Computed values

AgAu2TeSe3I (Cm, monoclinic) / rev-vdW-DF2 (remark: doubtful: it relaxed to a cell whose proportions differ from the given one's by over 8%) / lowest optical phonon frequency at Γ (imaginary shown as negative): 16.72 cm-1
Zr2VAuN (P4/mmm, tetragonal) / MACE-MPA-0 (machine-learned potential) (remark: without LO-TO splitting) / ω_max(Γ): 474 cm-1
D022 NbPd3, +1.8% shear strain between [110] and [001] / PET-MAD-S 1.6 (machine-learned potential) / lowest optical phonon frequency at Γ (imaginary shown as negative): 144.5 cm-1
Be2CuAlTe4 (I-42m, tetragonal), at 4.5 GPa / HSE06 hybrid DFT / volume per atom: 23.3 A^3/atom